TaGe (P6_3/mmc, #194) (P = 4 GPa, initial structure type NiAs) was studied in PET-OMAD-S (machine-learned potential), where its enthalpy relative to the zinc-blende phase equals -1452 meV atom⁻¹.

ordered Sn0.5Ge0.5 (P6_3mc, #186) (under 4.5 GPa) was studied in AM05 (remark: doubtful: it includes the strain energy of another functional's geometry), where its enthalpy relative to the zinc-blende phase equals 15.88 meV atom⁻¹.

Within GGA-PBE, 2H-silicon carbide (P6_3mc, #186) (under 10 GPa) is found to have an enthalpy relative to the zinc-blende phase of 3.39 meV atom⁻¹.